Calculated properties

Ba-doped monoclinic Hf0.5Zr0.5O2 (P21/c) with Ba on 3.12% of cation sites and charge-compensating vacancies on 1.56% of O sites, Zr16Hf15BaO63 SQS supercell, one configuration, matched to the polar phase's (001) plane at -1% biaxial strain, own lowest-energy orientation
functional: PBEsol
remark: not checked against measurements
shortest edge of the pseudocubic cell: 4.987 Å
middle edge of the pseudocubic cell: 5.210 Å
longest edge of the pseudocubic cell: 5.322 Å

tetragonal (P42/nmc) Hf0.5Zr0.5O2 with La on 6.25% of the cation sites and F on 3.12% of the anion sites, stress-free, one quasi-random Hf15Zr15La2O62F2 cell
functional: HSE06
remark: not checked against measurements; the tetragonal cell is distorted, and is tetragonal only on average
shortest edge of the pseudocubic cell: 5.116 Å
middle edge of the pseudocubic cell: 5.127 Å
longest edge of the pseudocubic cell: 5.239 Å

tetragonal (P42/nmc) Hf0.5Zr0.5O2 with La on 12.5% of the cation sites, Ce on 6.25% of the cation sites and compensating vacancies on 3.12% of the O sites, stress-free, one quasi-random Hf13Zr13La4Ce2O62 cell
functional: HSE06
remark: not checked against measurements; the tetragonal cell is distorted, and is tetragonal only on average
shortest edge of the pseudocubic cell: 5.180 Å
middle edge of the pseudocubic cell: 5.182 Å
longest edge of the pseudocubic cell: 5.223 Å

HfO2 in the antipolar Pbca structure, dual-substituted on the cation sublattice with 12.5% Lu and 12.5% Ta, 0 GPa, Hf24Lu4Ta4O64 quasirandom supercell, single configuration
functional: PBEsol
remark: not checked against measurements
shortest edge of the pseudocubic cell: 4.997 Å
middle edge of the pseudocubic cell: 5.056 Å
longest edge of the pseudocubic cell: 5.219 Å

antipolar orthorhombic (Pbca) ZrO2 with La on 6.25% of the cation sites, compensating vacancies on 1.56% of the O sites and uncompensated vacancies on 1.56% of the O sites, stress-free, one quasi-random Zr30La2O62 cell
functional: LDA
remark: not checked against measurements
shortest edge of the pseudocubic cell: 5.006 Å
middle edge of the pseudocubic cell: 5.068 Å
longest edge of the pseudocubic cell: 5.232 Å

tetragonal (P42/nmc) Hf0.5Zr0.5O2 with La on 12.5% of the cation sites and compensating vacancies on 3.12% of the O sites, stress-free, one quasi-random Hf14Zr14La4O62 cell
functional: HSE06
remark: not checked against measurements; the tetragonal cell is distorted, and is tetragonal only on average
shortest edge of the pseudocubic cell: 5.165 Å
middle edge of the pseudocubic cell: 5.175 Å
longest edge of the pseudocubic cell: 5.181 Å

monoclinic (P21/c) ZrO2 with Co on 3.12% of the cation sites and compensating vacancies on 1.56% of the O sites, stress-free, one quasi-random Zr31CoO63 cell
functional: HSE06
remark: not checked against measurements
shortest edge of the pseudocubic cell: 5.153 Å
middle edge of the pseudocubic cell: 5.190 Å
longest edge of the pseudocubic cell: 5.320 Å

antipolar Pbca phase of ZrO2 with 12.5% cation-site Nb and 6.25% anion-site N substitution, 0 GPa, Zr28Nb4O60N4 quasirandom supercell, single configuration
functional: r2SCAN
remark: not checked against measurements
shortest edge of the pseudocubic cell: 5.024 Å
middle edge of the pseudocubic cell: 5.088 Å
longest edge of the pseudocubic cell: 5.254 Å

tetragonal P42/nmc HfO2 containing 12.5 substitutional Si atoms per 100 cation sites (dopants successively filling adjacent cation sheets normal to the polar phase's [100] direction), Hf28Si4O64 supercell, zero stress
functional: HSE06
remark: not checked against measurements; the tetragonal cell is distorted, and is tetragonal only on average
shortest edge of the pseudocubic cell: 5.059 Å
middle edge of the pseudocubic cell: 5.083 Å
longest edge of the pseudocubic cell: 5.148 Å

t-Hf0.5Zr0.5O2:Y (P42/nmc) with 6.25% Y on the cation sublattice and 1.56% charge-compensating V_O on the O sublattice, Hf15Zr15Y2O63 SQS supercell, one configuration, matched to the polar phase's (001) plane at -2% biaxial strain, own lowest-energy orientation
functional: PBEsol
remark: not checked against measurements
shortest edge of the pseudocubic cell: 4.949 Å
middle edge of the pseudocubic cell: 5.117 Å
longest edge of the pseudocubic cell: 5.148 Å

tetragonal (P42/nmc) ZrO2 with Sn on 3.12% of the cation sites and uncompensated vacancies on 1.56% of the O sites, stress-free, one quasi-random Zr31SnO63 cell
functional: PBEsol
remark: not checked against measurements
shortest edge of the pseudocubic cell: 5.073 Å
middle edge of the pseudocubic cell: 5.073 Å
longest edge of the pseudocubic cell: 5.183 Å

non-polar orthorhombic (Pbcn) HfO2, clamped to the polar phase's (111) plane at +2% biaxial strain, in its own lowest orientation
functional: r2SCAN
remark: not checked against measurements
shortest edge of the pseudocubic cell: 5.004 Å
middle edge of the pseudocubic cell: 5.195 Å
longest edge of the pseudocubic cell: 5.561 Å

t-HfO2:Y (P42/nmc) with 6.25% Y on the cation sublattice and 1.56% charge-compensating V_O on the O sublattice, Hf30Y2O63 SQS supercell, one configuration, matched to the polar phase's (111) plane at -3% biaxial strain, own lowest-energy orientation
functional: r2SCAN+rVV10
remark: not checked against measurements; the tetragonal cell is distorted, and is tetragonal only on average
shortest edge of the pseudocubic cell: 5.102 Å
middle edge of the pseudocubic cell: 5.121 Å
longest edge of the pseudocubic cell: 5.251 Å

ferroelectric orthorhombic (Pca2_1) HfO2 with 1.56% uncompensated oxygen vacancies (per O site), in-plane lattice fixed to that of the (111)-oriented polar phase under +2% biaxial strain, own lowest-energy orientation, Hf32O63 supercell
functional: r2SCAN+rVV10
remark: not checked against measurements
shortest edge of the pseudocubic cell: 5.060 Å
middle edge of the pseudocubic cell: 5.070 Å
longest edge of the pseudocubic cell: 5.276 Å

tetragonal P42/nmc phase of ZrO2 with Y (6.25% of cation sites) and Si (3.12% of cation sites), charge-balanced by vacancies on 1.56% of the O sublattice, 0 GPa, Zr29Y2SiO63 quasirandom supercell, single configuration
functional: HSE06
remark: not checked against measurements; the tetragonal cell is distorted, and is tetragonal only on average
shortest edge of the pseudocubic cell: 5.089 Å
middle edge of the pseudocubic cell: 5.107 Å
longest edge of the pseudocubic cell: 5.202 Å

polar orthorhombic (Pca21) HfO2 with Sr on 3.12% of the cation sites and compensating vacancies on 1.56% of the O sites, clamped to the polar phase's (001) plane at +1% biaxial strain, in its own lowest orientation, one quasi-random Hf31SrO63 cell
functional: LDA
remark: not checked against measurements
shortest edge of the pseudocubic cell: 4.957 Å
middle edge of the pseudocubic cell: 5.032 Å
longest edge of the pseudocubic cell: 5.245 Å

HfO2:Ta,N (Pbcn, Ta cation fraction 12.5%, N anion fraction 6.25%), 0 GPa, Hf28Ta4O60N4 quasirandom supercell, single configuration
functional: r2SCAN
remark: not checked against measurements
shortest edge of the pseudocubic cell: 4.889 Å
middle edge of the pseudocubic cell: 5.203 Å
longest edge of the pseudocubic cell: 5.737 Å

tetragonal ZrO2 (P42/nmc), coherent with the (101) plane of the polar phase at +2% biaxial strain, in its own most stable orientation
functional: r2SCAN+rVV10
remark: not checked against measurements
shortest edge of the pseudocubic cell: 5.079 Å
middle edge of the pseudocubic cell: 5.162 Å
longest edge of the pseudocubic cell: 5.231 Å

P42/nmc tetragonal HfO2 containing 9.38% lanthanum and 9.38% phosphorus on the metal sites, 0 GPa, Hf26La3P3O64 quasirandom supercell, single configuration
functional: PBEsol
remark: not checked against measurements; the tetragonal cell is distorted, and is tetragonal only on average
shortest edge of the pseudocubic cell: 5.123 Å
middle edge of the pseudocubic cell: 5.131 Å
longest edge of the pseudocubic cell: 5.197 Å

t-ZrO2:Nd (P42/nmc) with 12.5% Nd on the cation sublattice and 3.12% charge-compensating V_O on the O sublattice, 0 GPa, Zr28Nd4O62 quasirandom supercell, single configuration
functional: PBEsol
remark: not checked against measurements
shortest edge of the pseudocubic cell: 5.133 Å
middle edge of the pseudocubic cell: 5.136 Å
longest edge of the pseudocubic cell: 5.167 Å

t-ZrO2:Ca (P42/nmc) with 3.12% Ca on the cation sublattice and 1.56% charge-compensating V_O on the O sublattice, Zr31CaO63 SQS supercell, one configuration, matched to the polar phase's (001) plane at 0% biaxial strain, own lowest-energy orientation
functional: r2SCAN
remark: not checked against measurements
shortest edge of the pseudocubic cell: 5.076 Å
middle edge of the pseudocubic cell: 5.098 Å
longest edge of the pseudocubic cell: 5.288 Å

Si-doped tetragonal ZrO2 (P42/nmc) with 12.5% of the cation sites substituted, 0 GPa, Zr28Si4O64 quasirandom supercell, single configuration
functional: LDA
remark: not checked against measurements; the tetragonal cell is distorted, and is tetragonal only on average
shortest edge of the pseudocubic cell: 4.997 Å
middle edge of the pseudocubic cell: 5.000 Å
longest edge of the pseudocubic cell: 5.156 Å

monoclinic ZrO2 (P21/c) with Y on 6.25% of its metal sites, 1.56% of its O sites vacant as charge compensation and an extra 3.12% vacant without it, 0 GPa, Zr30Y2O61 quasirandom supercell, single configuration
functional: r2SCAN
remark: not checked against measurements
shortest edge of the pseudocubic cell: 5.187 Å
middle edge of the pseudocubic cell: 5.217 Å
longest edge of the pseudocubic cell: 5.348 Å

monoclinic (P21/c) ZrO2 with uncompensated vacancies on 3.12% of the O sites, clamped to the polar phase's (001) plane at 0% biaxial strain, in its own lowest orientation, Zr32O62 cell
functional: PBEsol
remark: not checked against measurements
shortest edge of the pseudocubic cell: 5.052 Å
middle edge of the pseudocubic cell: 5.254 Å
longest edge of the pseudocubic cell: 5.270 Å